First-principles data

| Formula | Space group | Case | Method | Result | lab value |
|---|---|---|---|---|---|
| Al5InP2As4 | P3m1 | - | SCAN | harmonic mean of the directional hole effective masses 0.300 m_e | - |
| SiC | P3m1 | +2% biaxial strain in the (11-20) plane | MGGAC | harmonic mean of the directional hole effective masses 0.596 m_e | unstrained SiC (4H, P63mc): hole mass 1 m_e (density-of-states) |
| Pt3AgCu4 | Pmm2 | -3% uniaxial strain along [010] | PET-MAD-S 1.6 (machine-learned potential) | volume per atom 13.8 Å³ per atom | - |
| CsCu2P | I41/amd | at 0.5 GPa | PET-MAD-S 1.6 (machine-learned potential) | volume per atom 29.3 Å³ per atom | - |